Calculated properties

Formula  Space group  System  Functional  Remark  Width-normalized ballistic conductance [G₀/nm]  Ballistic Landauer conductance per cross-sectional area G/A [×10¹⁵ S/m²]  (G_bal/A)/(G_bal/A)_bulk  Conductivity relative to bulk at the same constant relaxation time
titanium disilicide  Fddd  free-standing (010) slab, 0.41 nm thick,, [10-1] transport at 300 K, thickness of 6 atomic layers, both outermost layers Si, each 0.72 Å from the subsurface Ti layer as cut, lattice parameters ordered a < b < c  PBEsol on rescaled r2SCAN geometries  not checked against measurements; partly reconstructed from the ideal cut; very sensitive to the Fermi level  1.30  0.246  0.420  0.148